Relaxed structures from a DFT study of a free-standing (110) film of 8 cation layers cut from cubic (Fm-3m) HfO2; bare

They can include metastable forms, forms that only their symmetry keeps from distorting, and reference structures, such as a clean host or a free molecule. Many lattices were held, and may come from another functional. Learned potentials proposed many of the starting structures, and made any amorphous part.

A film (16 Hf and 32 O atoms), relaxed in r2SCAN+rVV10:
48
Lattice="5.0398 0 0 0 7.1274 0 0 0 27" pbc="T T F"
O 3.034 1.784 7
O 3.034 5.347 7
O 0.39 1.785 7.064
O 0.39 5.349 7.064
Hf 4.163 0.002 7.358
Hf 4.163 3.566 7.358
Hf 1.699 1.784 8.594
Hf 1.699 5.348 8.594
O 2.819 0.002 8.844
O 2.819 3.566 8.845
O 0.355 0.003 8.942
O 0.355 3.567 8.941
O 1.236 1.785 10.7
O 1.236 5.348 10.7
O 3.796 1.785 10.831
O 3.796 5.349 10.831
Hf 4.807 0.003 10.976
Hf 4.807 3.567 10.976
Hf 2.375 1.785 12.407
Hf 2.375 5.349 12.407
O 0.935 0.003 12.614
O 3.412 0.003 12.587
O 0.934 3.567 12.615
O 3.412 3.567 12.586
O 1.583 1.784 14.387
O 4.145 1.786 14.416
O 1.583 5.349 14.387
O 4.145 5.349 14.415
Hf 0.142 0.004 14.595
Hf 0.142 3.568 14.594
Hf 2.75 1.786 16.026
Hf 2.75 5.349 16.026
O 3.761 0.004 16.17
O 3.761 3.568 16.172
O 1.281 0.003 16.301
O 1.282 3.567 16.3
O 2.157 1.785 18.06
O 2.158 5.348 18.06
O 4.733 1.785 18.156
O 4.733 5.35 18.156
Hf 0.813 0.003 18.406
Hf 0.813 3.567 18.406
Hf 3.389 1.785 19.642
Hf 3.389 5.349 19.642
O 2.122 0.003 19.937
O 2.122 3.567 19.937
O 4.518 0.004 20
O 4.518 3.568 20
